| Formula | Space group | Case | Functional | Remark | Result |
|---|---|---|---|---|---|
| SrTcO₃ | #12 | bismuth at the technetium position, 1 in 6 | HSE06 | doubtful: two programs disagree under PBEsol | calculated gap between filled and empty levels 1.603 eV; net spin moment of the cell 0.000 μB; largest spin moment on one atom 0.240 μB |
| Pb₅SnSe₃Te₃ | #8 | neutral tin-on-tellurium antisite (site 1 of 3), 36-atom cell | HSE06 | - | calculated gap between filled and empty levels 0.000 eV |
| CdI3 | C2 | neutral I vacancy (site 1 of 4), 32-atom cell | WC | - | calculated gap between filled and empty levels 0.000 eV |
| wurtzite-stannite Cu₂CdSiS₄ | - | antimony at the cadmium position, 1 in 4 | PBEsol | - | calculated gap between filled and empty levels 0.107 eV |
| HfSnS₂Se₂ | #12 | phosphorus at the sulfur position (next to 3 Sn), 1 in 8 | HSE06+D3(BJ) | - | calculated gap between filled and empty levels 0.000 eV |
| Cd₂OSe | #122 | copper at the cadmium position, 1 in 16 | r2SCAN+D3(BJ) | - | calculated gap between filled and empty levels 0.077 eV |
| Cs₃Na₃As₂ | #166 | neutral lithium interstitial defect, 32-atom cell | LDA | - | calculated gap between filled and empty levels 0.000 eV |
| MgNiP₂O₇ | #5 | neutral oxygen vacancy defect (site 3 of 4), 33-atom cell | HSE06 | - | calculated gap between filled and empty levels 3.717 eV; net spin moment of the cell 6 μB; largest spin moment on one atom 1.782 μB |